Task: estimate the PBE0-D3(BJ)//ωB97X-D3(BJ) result for gaseous TiCl(NH2)2⁻ (triplet, anion of: diamidochlorotitanium) (remark: the singlet is spin-contaminated, so the true gap may differ much; a ground state's spin is unsure).
Answer: E<sub>el</sub>(S = 0) − E<sub>el</sub>(S = 1) 0.19 eV